{"formula": "Ta4Ru5Zn(110) surface", "sg": "P4/mmm", "case": "6.7 Å thick film", "xc": "r2SCAN", "γ_surf [J/m^2]": 2.3}
{"formula": "Ti2RuRh(110) surface", "sg": "Fm-3m", "case": "10.8 Å thick film", "xc": "HSE06", "remark": "doubtful: it includes the strain energy of another functional's geometry", "γ_surf [J/m^2]": 2.0}
{"formula": "TiW(110) surface", "sg": "Cmme", "case": "5.1 Å thick film", "xc": "PET-OMAD-S (machine-learned potential)", "γ_surf [J/m^2]": 2.8}
{"formula": "ZnTe", "sg": "F-43m", "case": "(110) surface, 12.8 Å film", "xc": "r2SCAN", "γ_surf [J/m^2]": 0.3, "experimental value": "surface energy 0.56 J/m² ((110) face, fracture energy, fracture experiments)"}
{"formula": "VNi6Ge6", "sg": "P6/mmm", "case": "(10-11) surface, 11.3 Å film", "xc": "PBEsol", "γ_surf [J/m^2]": 1.5}
{"formula": "YNi2In", "sg": "P63/mmc", "case": "(10-10) surface, 11.3 Å film", "xc": "LDA", "remark": "doubtful: it includes the strain energy of another functional's geometry", "γ_surf [J/m^2]": 1.8}
{"formula": "Nb2CoNi3(10-10) surface", "sg": "P63/mmc", "case": "4.1 Å thick film", "xc": "HSE06", "remark": "doubtful: it includes the strain energy of another functional's geometry", "γ_surf [J/m^2]": 2.2}
{"formula": "Ba2IrPdIn4", "sg": "Amm2", "case": "(010) surface, 6.8 Å film", "xc": "HSE06", "remark": "doubtful: it includes the strain energy of another functional's geometry", "γ_surf [J/m^2]": 0.8}
{"formula": "Rb2PdP2(100) surface", "sg": "Cmcm", "case": "6.5 Å thick film", "xc": "HSE06", "remark": "doubtful: it includes the strain energy of another functional's geometry", "γ_surf [J/m^2]": 0.2}
{"formula": "MoSiC2(11-20) surface", "sg": "R3m", "case": "6.2 Å thick film", "xc": "PET-MAD-S 1.6 (machine-learned potential)", "γ_surf [J/m^2]": 2.1}
{"formula": "Ca2AsH", "sg": "P4/nmm", "case": "(100) surface, 6.5 Å film", "xc": "SevenNet-l3i5 (machine-learned potential)", "γ_surf [J/m^2]": 0.5}
{"formula": "BaCu2Ga5", "sg": "Immm", "case": "(010) surface, 7.1 Å film", "xc": "r2SCAN", "γ_surf [J/m^2]": 1.0}
{"formula": "alpha-CsReO4", "sg": "I41/amd", "case": "(001) surface, 11.0 Å film", "xc": "PBEsol", "γ_surf [J/m^2]": 0.1}
{"formula": "Cs2RbFeF6", "sg": "Fm-3m", "case": "(110) surface, 6.5 Å film", "xc": "LDA", "remark": "doubtful: it includes the strain energy of another functional's geometry", "γ_surf [J/m^2]": 0.4}
{"formula": "Rh5Al(100) surface", "sg": "Cmmm", "case": "11.3 Å thick film", "xc": "BEEF-vdW", "remark": "doubtful: it includes the strain energy of another functional's geometry", "γ_surf [J/m^2]": 2.2}
{"formula": "FeNi2(001) surface", "sg": "Cmcm", "case": "5.2 Å thick film", "xc": "PBEsol", "γ_surf [J/m^2]": 2.7}
{"formula": "Ta2Si(100) surface", "sg": "Pnma", "case": "16.8 Å thick film", "xc": "HSE06", "remark": "doubtful: it includes the strain energy of another functional's geometry", "γ_surf [J/m^2]": 3.5}
{"formula": "Mg8Bi(100) surface", "sg": "I4/mmm", "case": "14.6 Å thick film", "xc": "LDA", "remark": "doubtful: it includes the strain energy of another functional's geometry", "γ_surf [J/m^2]": 0.8}
{"formula": "Hf4NbN5", "sg": "I4/m", "case": "(001) surface, 9.0 Å film", "xc": "GAM", "remark": "doubtful: it includes the strain energy of another functional's geometry", "γ_surf [J/m^2]": 1.2}
{"formula": "SrAuP(100) surface", "sg": "I41md", "case": "10.7 Å thick film", "xc": "PBEsol", "γ_surf [J/m^2]": 1.0}
{"formula": "Nb2WCrC2(110) surface", "sg": "P4mm", "case": "6.7 Å thick film", "xc": "HSE06", "remark": "doubtful: it includes the strain energy of another functional's geometry", "γ_surf [J/m^2]": 2.3}
{"formula": "Ag3InSn2(010) surface", "sg": "Cmcm", "case": "8.5 Å thick film", "xc": "HSE06", "remark": "doubtful: it includes the strain energy of another functional's geometry", "γ_surf [J/m^2]": 0.7}
{"formula": "MoZn3(0001) surface", "sg": "P63/mmc", "case": "15.5 Å thick film", "xc": "optB86b-vdW", "remark": "doubtful: it includes the strain energy of another functional's geometry", "γ_surf [J/m^2]": 1.9}
{"formula": "Ca2MgPAs(100) surface", "sg": "Cmc21", "case": "8.4 Å thick film", "xc": "PET-MAD-S 1.6+D3(BJ) (machine-learned potential)", "γ_surf [J/m^2]": 1.3}